Simulation summary

* MnTiO₃ (R3c): r²SCAN maximum altermagnetic splitting ΔE_max 0.06 eV, E(lowest non-altermagnetic order) − E(lowest altermagnetic order) 4.7 meV per magnetic atom
* CuWO₃F₂ (Cc): r²SCAN maximum altermagnetic splitting ΔE_max 0.16 eV, average altermagnetic (AM) splitting of opposite-spin bands 0.022 eV, E(lowest non-altermagnetic order) − E(lowest altermagnetic order) 0.1 meV per magnetic atom
* VF4 (Pmna): r2SCAN+U+rVV10 maximum altermagnetic splitting ΔE_max 0.01 eV, average altermagnetic (AM) splitting of opposite-spin bands 0.002 eV, E(lowest non-altermagnetic order) − E(lowest altermagnetic order) 0.0 meV per magnetic atom
* MgNi₂O₄ (Imma): r²SCAN maximum altermagnetic splitting ΔE_max 0.28 eV, average altermagnetic (AM) splitting of opposite-spin bands 0.063 eV, E(lowest non-altermagnetic order) − E(lowest altermagnetic order) 44.4 meV per magnetic atom
* calcite-type FeBO3 (R-3c): r²SCAN maximum altermagnetic splitting ΔE_max 0.39 eV, average altermagnetic (AM) splitting of opposite-spin bands 0.067 eV, E(lowest non-altermagnetic order) − E(lowest altermagnetic order) 53.3 meV per magnetic atom
* CoFeO(PO₄) (C2/c): r2SCAN+U maximum altermagnetic splitting ΔE_max 0.47 eV, average altermagnetic (AM) splitting of opposite-spin bands 0.093 eV
* Fe₂TiO₅ (Cc): r2SCAN+U maximum altermagnetic splitting ΔE_max 0.20 eV, average altermagnetic (AM) splitting of opposite-spin bands 0.053 eV, E(lowest non-altermagnetic order) − E(lowest altermagnetic order) 31.9 meV per magnetic atom
* CuNi(BO3)F (Pc): r2SCAN+U maximum altermagnetic splitting ΔE_max 0.14 eV, average altermagnetic (AM) splitting of opposite-spin bands 0.030 eV, E(lowest non-altermagnetic order) − E(lowest altermagnetic order) 2.0 meV per magnetic atom
* NaPrMn₂O₆ (R32): r²SCAN maximum altermagnetic splitting ΔE_max 0.16 eV, E(lowest non-altermagnetic order) − E(lowest altermagnetic order) 8.4 meV per magnetic atom
* NaMnF₃ (Pnma): r2SCAN+U+rVV10 maximum altermagnetic splitting ΔE_max 0.02 eV, average altermagnetic (AM) splitting of opposite-spin bands 0.002 eV, E(lowest non-altermagnetic order) − E(lowest altermagnetic order) 3.5 meV per magnetic atom
* RbCuCoF₆ (Cc): r2SCAN+U maximum altermagnetic splitting ΔE_max 0.29 eV, average altermagnetic (AM) splitting of opposite-spin bands 0.086 eV, E(lowest non-altermagnetic order) − E(lowest altermagnetic order) 35.3 meV per magnetic atom
* CuMn₂F₆ (P2₁/c): r²SCAN maximum altermagnetic splitting ΔE_max 0.31 eV, average altermagnetic (AM) splitting of opposite-spin bands 0.043 eV, E(lowest non-altermagnetic order) − E(lowest altermagnetic order) 2.1 meV per magnetic atom